SnSiO4 (No. 65)
functional: SCAN
conduction-band effective mass: 0.29 m₀

MgScGaO4 (No. 160), +0.8% biaxial strain in the (0001) plane
functional: DFT (PBEsol)
conduction-band effective mass: 0.41 m₀